| compound | symmetry | theory | volume per atom [Å3/atom] |
|---|---|---|---|
| BiTiSr2S6 | No. 148 | PBEsol | 23.8 |